Calculated properties

| formula | symmetry | theory | shear modulus of elasticity [GPa] | elastic modulus (E) [GPa] | transverse contraction ratio | density [g cm⁻³] | bulk modulus under hydrostatic loading [GPa] | universal anisotropic index | expt. |
|---|---|---|---|---|---|---|---|---|---|
| CaMgAu2Zn2 | P-3m1 | r2SCAN meta-GGA | 29.2 | 76.8 | 0.31 | 8.35 | 62.1 | 0.59 | - |
| La2Pd4ZnGe3 | P-4m2 | r2SCAN meta-GGA | 28.1 | 77.9 | 0.39 | 8.46 | 114 | 2.2 | - |
| VCoSi | Pnma | r2SCAN meta-GGA | 122 | 302 | 0.24 | 6.41 | 192 | 0.45 | - |
| ZnInSbF6 | P3 | r²SCAN+rVV10 | 8.3 | 21.9 | 0.32 | 4.76 | 9.7 | 6.7 | - |
| Ho3Ni6Ga2 | Im-3m | r2SCAN meta-GGA | 59.1 | 151 | 0.28 | 9.64 | 114 | 0.32 | - |
| Ni21Ga2B6 | Fm-3m | r2SCAN meta-GGA | 91.5 | 244 | 0.33 | 8.55 | 241 | 0.02 | - |
| Ba2Sc2O5 | Ima2 | r2SCAN meta-GGA | 50.6 | 131 | 0.30 | 5.03 | 108 | 0.22 | - |
| BaCaSi2 | Amm2 | r2SCAN meta-GGA | 26.5 | 64.8 | 0.22 | 3.42 | 36.8 | 1.0 | - |
| Mg9InAl2 | P4/mmm | r2SCAN meta-GGA | 26.5 | 66.9 | 0.26 | 2.53 | 47.1 | 0.09 | - |
| BaRuPF | P4/nmm | r2SCAN meta-GGA | 45.3 | 116 | 0.28 | 6.13 | 87.1 | 0.44 | - |
| Ca2Ni6SiC | R-3m | r2SCAN meta-GGA | 55.1 | 146 | 0.32 | 5.77 | 138 | 0.52 | - |
| Zr2PdCu | Amm2 | r2SCAN meta-GGA | 26.3 | 74.2 | 0.41 | 7.98 | 135 | 20 | - |
| double perovskite La2ZnPtO6 | - | r2SCAN meta-GGA | 54.6 | 148 | 0.35 | 8.34 | 163 | 0.35 | - |
| Sc3PdGe3 | C2/m | r2SCAN meta-GGA | 58.8 | 149 | 0.27 | 5.91 | 107 | 0.10 | - |
| La3PTe2 | P-3m1 | r²SCAN+rVV10 | 34.6 | 88.2 | 0.28 | 6.17 | 65.5 | 2.2 | - |
| Ca2GaIrO6 | C2/m | r2SCAN meta-GGA | 65.4 | 175 | 0.34 | 6.46 | 182 | 0.48 | - |
| Y8GeP3S4 | R-3m | r2SCAN meta-GGA | 60.9 | 149 | 0.22 | 4.65 | 88.6 | 0.50 | - |
| La2CoNi2 | Immm | r2SCAN meta-GGA | 13.3 | 37.6 | 0.41 | 7.64 | 67.6 | 6.9 | - |
| HfTi3 | Cmcm | r2SCAN meta-GGA | 53.2 | 138 | 0.30 | 7.18 | 114 | 0.02 | - |
| Y2Au4AlSi3 | P-4m2 | r2SCAN meta-GGA | 53.2 | 140 | 0.31 | 9.62 | 125 | 0.07 | - |
| KDyS2 | R-3m | r²SCAN+rVV10 | 32.9 | 81.0 | 0.23 | 4.35 | 50.1 | 0.54 | - |
| MgTiCo2 | Fm-3m | r2SCAN meta-GGA | 75.2 | 185 | 0.23 | 5.98 | 115 | 0.00 | - |
| C11H8O4 | P-1 | r²SCAN+rVV10 | 6.5 | 16.7 | 0.29 | 1.56 | 12.5 | 6.6 | - |
| LaPt2In7 | I4/mmm | r2SCAN meta-GGA | 40.9 | 105 | 0.28 | 9.32 | 80.4 | 0.05 | - |
| YbCuAl | P-62m | r2SCAN meta-GGA | 39.7 | 101 | 0.27 | 7.81 | 73.5 | 0.56 | - |
| BaSrNiF6 | P-31c | r²SCAN+U | 18.5 | 50.1 | 0.35 | 4.14 | 51.7 | 2.0 | - |
| Mn2RhZn | F-43m | r2SCAN meta-GGA | 45.6 | 123 | 0.35 | 8.32 | 132 | 12 | - |
| La3AsS2 | Immm | r²SCAN+rVV10 | 45.1 | 114 | 0.27 | 5.77 | 81.2 | 1.6 | - |
| NbRu2Zn | P4/mmm | r2SCAN meta-GGA | 98.9 | 260 | 0.31 | 10.3 | 231 | 0.13 | - |
| Gd2O2(CO3) | Cmcm | r2SCAN meta-GGA | 53.8 | 142 | 0.32 | 6.67 | 132 | 0.79 | - |
| InS | Immm | r²SCAN+rVV10 | 19.1 | 49.7 | 0.30 | 4.70 | 41.1 | 3.4 | InS (Pnnm): density 5.18 g/cm³ |
| FeU2Se5 | C2/c | r2SCAN meta-GGA | 32.8 | 85.6 | 0.30 | 8.18 | 71.5 | 0.42 | - |